First-principles data

- C4KMg3O12 (R32): hybrid DFT (HSE06) calculated smallest direct band-gap energy E_g,dir 0.05 eV